First-principles data

According to DFT-r2SCAN, tetragonal In$_{31}$Rb in I4/mmm, #139 has a cell volume per atom of 27.2 Å3/atom.

At the DFT-r2SCAN level, orthorhombic In$_2$Pb$_3$Te$_3$I$_2$ in Cmcm, #63 shows a cell volume per atom of 36.8 Å3/atom.

According to DFT-r2SCAN, cubic Ga$_{16}$Co$_{15}$Hf in Fm$\bar{3}$m, #225 has a cell volume per atom of 12.1 Å3/atom.

At the r²SCAN+rVV10 level, tetragonal ZnLa$_2$BaTeSe$_4$ in I4/mcm, #140 shows a cell volume per atom of 28.3 Å3/atom.

According to DFT-r2SCAN, tetragonal Zn$_2$Ru$_3$Ta$_2$ in I4/mmm, #139 has a cell volume per atom of 14.8 Å3/atom.

At the DFT-r2SCAN level, trigonal Al$_4$Nb$_4$Si$_2$C$_9$ in P$\bar{3}$m1, #164 shows a cell volume per atom of 11.1 Å3/atom.

At the DFT-r2SCAN level, tetragonal Pd$_6$LaCa in P4mm, #99 (treated as non-magnetic) shows a cell volume per atom of 18.2 Å3/atom.

At the DFT-r2SCAN level, monoclinic Sn$_4$RhSm$_4$ in C2/m, #12 shows a cell volume per atom of 26.8 Å3/atom.

At the DFT-r2SCAN level, B1 MgSe shows a cell volume per atom of 20.5 Å3/atom.

According to r²SCAN+rVV10, Cu29S4 in P4mm has a cell volume per atom of 12.5 Å3/atom.

According to DFT-r2SCAN, SnAs2O7 in P21/c has a cell volume per atom of 14.0 Å3/atom.

According to DFT-r2SCAN, tetragonal In$_6$KSbAs$_4$Te$_2$ in P$\bar{4}$m2, #115 has a cell volume per atom of 31.8 Å3/atom.